gas-phase reaction Si(NMe2)2(OiPr)2 → Si(NMe2)2(OiPr) + OiPr by a collision-limit estimate on r2SCAN-D4//PBE0-D3(BJ) (remark: not checked against measurements) → maximum possible log10 k∞ at 200 °C, k∞ in s⁻¹ -32.4, maximum possible log10 k∞ at 300 °C, k∞ in s⁻¹ -23.0, maximum possible log10 k∞ at 400 °C, k∞ in s⁻¹ -16.4
the gas-phase reaction GaBr3(SMe2) → GaBr3 + Me2S by a collision-limit estimate on ωB97M(2)//PBE0-D3(BJ) (remark: not checked against measurements) → maximum possible log10 k∞ at 200 °C, k∞ in s⁻¹ 6.3, maximum possible log10 k∞ at 300 °C, k∞ in s⁻¹ 8.4, maximum possible log10 k∞ at 400 °C, k∞ in s⁻¹ 9.8
gas-phase reaction GeH3(vinyl) → GeH3 + vinyl by a collision-limit estimate on PBE0-D3(BJ) (remark: not checked against measurements) → maximum possible log10 k∞ at 200 °C, k∞ in s⁻¹ -19.8, maximum possible log10 k∞ at 300 °C, k∞ in s⁻¹ -13.1, maximum possible log10 k∞ at 400 °C, k∞ in s⁻¹ -8.4
gas-phase reaction SnCl4 → SnCl3 + Cl by a collision-limit estimate on ωB97M(2)//PBE0-D3(BJ) (remark: not checked against measurements) → maximum possible log10 k∞ at 200 °C, k∞ in s⁻¹ -21.2, maximum possible log10 k∞ at 300 °C, k∞ in s⁻¹ -14.4, maximum possible log10 k∞ at 400 °C, k∞ in s⁻¹ -9.7
gas-phase reaction Al(OiPr)3 → Al(OiPr)2 + OiPr by a collision-limit estimate on ωB97M-V//PBE0-D3(BJ) (remark: not checked against measurements) → maximum possible log10 k∞ at 200 °C, k∞ in s⁻¹ -33.4, maximum possible log10 k∞ at 300 °C, k∞ in s⁻¹ -23.8, maximum possible log10 k∞ at 400 °C, k∞ in s⁻¹ -17.1
gas-phase reaction ZnCl(OMe) → ZnCl + OMe by a collision-limit estimate on ωB97M(2)//PBE0-D3(BJ) (remark: not checked against measurements) → maximum possible log10 k∞ at 200 °C, k∞ in s⁻¹ -20.1, maximum possible log10 k∞ at 300 °C, k∞ in s⁻¹ -13.5, maximum possible log10 k∞ at 400 °C, k∞ in s⁻¹ -8.9
gas-phase reaction Sn(thd)2 → Sn(thd) + thd, thd: 2,2,6,6-tetramethyl-3,5-heptanedionato by a collision-limit estimate on ωB97M-V//PBE0-D3(BJ) (remark: not checked against measurements) → maximum possible log10 k∞ at 200 °C, k∞ in s⁻¹ -19.4, maximum possible log10 k∞ at 300 °C, k∞ in s⁻¹ -12.2, maximum possible log10 k∞ at 400 °C, k∞ in s⁻¹ -7.1
the gas-phase reaction SiCl2(NHMe2) → SiCl2 + HNMe2 by a collision-limit estimate on r2SCAN-D4//PBE0-D3(BJ) (remark: not checked against measurements) → maximum possible log10 k∞ at 200 °C, k∞ in s⁻¹ 5.5, maximum possible log10 k∞ at 300 °C, k∞ in s⁻¹ 7.7, maximum possible log10 k∞ at 400 °C, k∞ in s⁻¹ 9.3
gas-phase reaction W(vinyl)F5 → WF5 + vinyl by a collision-limit estimate on ωB97M-V//PBE0-D3(BJ) (remark: not checked against measurements) → maximum possible log10 k∞ at 200 °C, k∞ in s⁻¹ -4.8, maximum possible log10 k∞ at 300 °C, k∞ in s⁻¹ -0.5, maximum possible log10 k∞ at 400 °C, k∞ in s⁻¹ 2.4
gas-phase reaction CoCl2(OMe2) → CoCl2 + Me2O by a collision-limit estimate on PBE0-D3(BJ) (remark: not checked against measurements) → maximum possible log10 k∞ at 200 °C, k∞ in s⁻¹ 8.1, maximum possible log10 k∞ at 300 °C, k∞ in s⁻¹ 9.6, maximum possible log10 k∞ at 400 °C, k∞ in s⁻¹ 10.6
gas-phase reaction [Mo(OMe)5]2 → 2 Mo(OMe)5 by a collision-limit estimate on PBE0-D3(BJ) (remark: not checked against measurements; a ground state's spin is unsure; at the collision or kT/h limit) → maximum possible log10 k∞ at 400 °C, k∞ in s⁻¹ 13.1
gas-phase reaction [La(vinyl)3]2 → 2 La(vinyl)3 by a collision-limit estimate on PBE0-D3(BJ) (remark: not checked against measurements) → maximum possible log10 k∞ at 200 °C, k∞ in s⁻¹ -0.3, maximum possible log10 k∞ at 300 °C, k∞ in s⁻¹ 3.2, maximum possible log10 k∞ at 400 °C, k∞ in s⁻¹ 5.6